Computed values

Formula & Symmetry & System & Functional & Remark & Effective mass of electrons [m0] \\
\hline
CdMgGe2As4 & P2221 & m/n superlattice, m = 2, n = 2 & DFT (r2SCAN) & - & 0.06 \\
Sn4SSeTe2 & Pm & - & DFT (LDA) & doubtful & 0.23 \\
Cd3ZnTeSSe2 & Pm & 1 + 1 superlattice & DFT-PBEsol & doubtful: the cells may differ in a second way, such as a distortion that only some of them made, so their differences needn't come from the stated change & 0.08 \\
GaScO3 & R3c & - & DFT-PBEsol & - & 0.48 \\
CdMgCs2Br6 & P-3m1 & m/n superlattice, m = 1, n = 1 & vdW-DF-cx & - & 0.44 \\
Zn4S2TeSe & P-4m2 & m/n superlattice, m = 2, n = 2 & DFT-PBE & - & 0.14 \\
AlGaAsP & Pmm2 & m/n superlattice, m = 1, n = 1 & DFT-PBEsol & - & 0.31 \\
MoSTe & R3m & - & PBE+D3(BJ) & - & 0.49 \\